Computed values

HSE06 ΔSCF on r2SCAN+rVV10 geometries gives a Cl atom (bonded to Sn; 1.4 Å above the adsorbate-free surface's top heavy atom; one of 3 alike) of intact adsorbed SnCl4 on (101) surface of α-cristobalite SiO2 with a single-silanol density of 4.9 nm⁻² (coverage 0.61 per nm²) (remark: its lab check passed, but had no case like this) a core-level Cl 2p3/2 binding energy (from the vacuum level of the adsorbate-free surface, calibrated to one measured line) of 205.23 eV.

RPBE ΔSCF on r2SCAN+rVV10 geometries predicts that a Cl atom (bonded to Ir of the surface) of reacted SiH2Cl2 (split into ClHSi (on Ir and O), OH (with O from the slab, with no bond to the surface) and Cl (on Ir)) on O-covered Ir(111) (0.25 ML, fcc sites, 2×2) (coverage 0.98 per nm²) (remark: its lab check passed, but had no case like this; other products may be lower) has a core-level Cl 2p3/2 binding energy (from the Fermi level, calibrated to one measured line) of 197.28 eV.

r2SCAN ΔSCF on r2SCAN+rVV10 geometries gives a Cl atom (bonded to Ti; Cl-Ti 2.25 Å) of intact adsorbed TiCl4 on amorphous Al2O3 with 7.2 F per nm² (coverage 0.90 per nm²) (remark: its lab check passed, but had no case like this; one small patch, and a learned potential made the glass; the surface is metastable, as it has a lower form; partly dissociated, with a bond stretched by over 18%; a bond of the surface opens) a core-level Cl 2p3/2 binding energy (from the vacuum level of the adsorbate-free surface, calibrated to one measured line) of 204.76 eV.

PBEsol ΔSCF on r2SCAN+rVV10 geometries predicts that a Cl atom (bonded to Si of the surface; Cl-surface Si 2.07 Å) of reacted Cl2 (split into 2 × Cl (on Si)) on Si(100)-(2×1) with the dangling bond of every dimer atom saturated by one Cl (coverage 0.85 per nm²) (remark: other products may be lower) has a core-level Cl 2p3/2 binding energy (from the vacuum level of the adsorbate-free surface, calibrated to one measured line) of 204.84 eV.

RPBE ΔSCF on r2SCAN+rVV10 geometries predicts that a Cl atom (bonded to 3 Ru of the surface; one of 2 alike) of the adsorbed product of the step MoO2Cl* → MoO2* + Cl* (earlier: MoO2Cl2 dissociates at its bond to Cl) on pristine Ru(0001) (coverage 0.99 per nm²) (remark: its lab check passed, but had no case like this; the product may have lower forms) has a core-level Cl 2p3/2 binding energy (from the Fermi level, calibrated to one measured line) of 198.85 eV.